A free-standing 0.56 nm diameter [2-1-10] nanowire of Cu2Al3 (space group P-3m1) (7 atoms per repeat, as Al4Cu3) was studied in r2SCAN meta-GGA, where its mean change in bond length on relaxing from the ideal cut equals -1.1 % and its largest distance between nuclei across the wire equals 4.2 Å.